Calculated properties

Formula & Case & Theory & Remark & Result \\
\hline
InGaZnO4 (amorphous) & O atom (bonded to 2 Ga and 1 Zn; 2.86 Å from the defect) at interstitial H (charge -1; as H on metal; nearest metals In at 1.8 Å, In at 2.0 Å, Ga at 2.7 Å, Zn at 2.7 Å and Zn at 3.0 Å) & r²SCAN & such values missed their lab check; a learned potential made the glass; usually not the lowest form at this charge; includes a lasting rearrangement of the glass & electric quadrupole coupling constant C_Q of the O-17 nucleus 4.26 MHz; asymmetry parameter of the nuclear quadrupole interaction 0.36 \\
amorphous indium-gallium oxide (1:1 In:Ga) & O atom (bonded to 2 In and 2 Ga; to 1 In and 2 Ga without the defect; 2.35 Å from the defect) at interstitial H (charge -1; as H on metal; nearest metals Ga at 1.7 Å, In at 2.0 Å, Ga at 3.3 Å, In at 3.3 Å and In at 3.4 Å) & HSE06 on r²SCAN geometries & such values missed their lab check; a learned potential made the glass; usually not the lowest form at this charge & electric quadrupole coupling constant C_Q of the O-17 nucleus 2.84 MHz \\
amorphous In-Ga-Zn oxide (In:Ga:Zn = 1:3:2) & O atom (bonded to 3 Ga at 1.85 to 1.94 Å), defect-free, quenched sample 1 & r²SCAN & such values missed their lab check; a learned potential made the glass & electric quadrupole coupling constant C_Q of the O-17 nucleus 5.15 MHz; asymmetry parameter of the nuclear quadrupole interaction 0.29 \\
amorphous InGaZnO_x (In/Ga/Zn molar ratio 2/1/1) & O atom (of a hydroxyl; neighbours In at 2.22 Å (which has 5 O), In at 2.30 Å (6 O), In at 2.45 Å (6 O); H at 0.986 Å; 0.99 Å from the defect) at interstitial H (charge +1; as a hydroxyl; nearest metals In at 2.6 Å, Ga at 2.6 Å, In at 2.6 Å, Ga at 2.6 Å and In at 2.9 Å) & r²SCAN & such values missed their lab check; a learned potential made the glass; includes a lasting rearrangement of the glass; the sign means little, as η is near 1 & electric quadrupole coupling constant C_Q of the O-17 nucleus 5.08 MHz; asymmetry parameter of the nuclear quadrupole interaction 0.92 \\
amorphous InGaZnO_x (In/Ga/Zn molar ratio 4/2/3) & O atom (bonded to 1 In and 2 Zn; 3.02 Å from the defect) at an O vacancy holding one H (charge +1; as H on metal; the missing O was bonded to 1 In, 1 Ga and 2 Zn; nearest metals Zn at 1.8 Å, Zn at 2.1 Å, In at 2.5 Å, Ga at 2.9 Å and Zn at 3.4 Å) & r²SCAN & such values missed their lab check; a learned potential made the glass; the sign means little, as η is near 1 & electric quadrupole coupling constant C_Q of the O-17 nucleus 4.37 MHz; asymmetry parameter of the nuclear quadrupole interaction 0.91 \\
amorphous InGaZnO_x (In/Ga/Zn molar ratio 2/2/1) & O atom (bonded to 4 In at 2.10 to 2.65 Å), melt-quench model no. 7, without defects & r²SCAN with semicore states & such values missed their lab check; a learned potential made the glass & electric quadrupole coupling constant C_Q of the O-17 nucleus 3.34 MHz \\
amorphous indium-zinc oxide (2:1 In:Zn) & O atom (bonded to 2 In and 2 Zn; to 2 In and 1 Zn without the defect; 2.96 Å from the defect) at an O vacancy (charge +2; the missing O was bonded to 1 In and 3 Zn; nearest metals Zn at 2.0 Å, Zn at 2.0 Å, Zn at 2.3 Å, In at 2.7 Å and In at 3.3 Å) & r²SCAN & such values missed their lab check; a learned potential made the glass & electric quadrupole coupling constant C_Q of the O-17 nucleus 2.55 MHz; asymmetry parameter of the nuclear quadrupole interaction 0.78 \\
amorphous In-Ga-Zn oxide (In:Ga:Zn = 5:1:3) & O atom (bonded to 2 In and 1 Zn; 3.05 Å from the defect) at interstitial H (charge -1; as a hydroxyl; nearest metals Zn at 2.6 Å, In at 2.8 Å, In at 2.9 Å, In at 3.1 Å and In at 3.1 Å) & LAK on r²SCAN geometries & such values missed their lab check; a learned potential made the glass; metals trap two of the electrons, and in HSE06 such forms are almost never as stable as charge +1; includes a lasting rearrangement of the glass & electric quadrupole coupling constant C_Q of the O-17 nucleus 4.38 MHz \\